* Al6Cu3Mn2Re in C2/m, [001] axis strained uniaxially by +3%: PBE average DOS within approximately ±0.4 eV of the Fermi level 0.461 states/eV per atom, spin polarization near the Fermi level -16.87 %, largest local magnetic moment (spin contribution) 2.548 μB, strain energy E_s 2.969 meV atom⁻¹, uniaxial stress (tension positive) 2.413 GPa